{"formula": "In2GaPAs2", "sg": "P3m1", "xc": "GGA-PBE", "bulk modulus B_0 [GPa]": 55}
{"formula": "ordered Al0.25Ga0.75As", "sg": "Pm-3m", "xc": "PET-OMAD-S (machine-learned potential)", "bulk modulus B_0 [GPa]": 76}
{"formula": "Au", "sg": "Fm-3m", "lab value": "bulk modulus = 171.7 GPa (cubic, 298 K, adiabatic)", "xc": "r²SCAN", "bulk modulus B_0 [GPa]": 155}
{"formula": "Bi2SSeTe", "sg": "R3m", "xc": "DFT-LDA", "bulk modulus B_0 [GPa]": 44}